CaRuO2S (P4/mmm, #123) by MACE-MPA-0 (machine-learned potential) → G_H 30.76 GPa, isotropic Young's modulus in the Voigt–Reuss–Hill (VRH) scheme 82.18 GPa, C11 245.9 GPa, C12 154.6 GPa, C13 40.24 GPa, C33 55.01 GPa
Sn2ZnTe3 (tin zinc telluride) (P-3m1, #164) by PET-MAD-S 1.6 (machine-learned potential) → G_H 15.65 GPa, isotropic Young's modulus in the Voigt–Reuss–Hill (VRH) scheme 41.90 GPa, C11 59.23 GPa, C12 37.95 GPa, C13 31.18 GPa, C33 70.77 GPa